Calculations on tellurium on the selenium site (Te_Se) in ZrTiCSe (#160) (on 1 of 7 sublattice sites) with PBEsol yield a density of states within about 0.4 eV of the Fermi level of 0.384 states/eV per atom.
With r²SCAN, we obtain for the (110) surface of TiMoN (I41md) (4.4 Å film) (remark: doubtful: it includes the strain energy of another functional's geometry) a surface energy of 2.89 J/m2.
Calculations on tin on the aluminum site (Sn_Al) in Cs2AgAlCl6 (#225) (on 1 of 4 sublattice sites) with PBEsol (remark: doubtful) yield a net spin moment of the cell of 0.499 μB and a largest spin moment on one atom of 0.085 μB.
With PET-OMat-S (machine-learned potential), we obtain for selenium on the arsenic site (Se_As) (site 1 of 2) in Ga5PAs4 (#8) (on 1 of 12 sublattice sites) a substitution energy of -0.13 eV.
Calculations on WMoSe2Te2 (#187) with HSE06@PBE yield a computed widest gap near the Fermi level of 1.234 eV and a computed gap between filled and empty levels of 1.234 eV.
Calculations on the (100) surface of LiCuO2 (C2/m) (5.0 Å film) with WC yield an ionization energy of 6.08 eV.
With PBEsol, we obtain for SrCa5Nb2O8 (#139) an energy of formation of -2.48 eV/atom.
With LDA, we obtain for a (11-20)-oriented ZnSiN2 surface (#160) (thickness t = 4.6 Å) an ionization energy of 5.72 eV.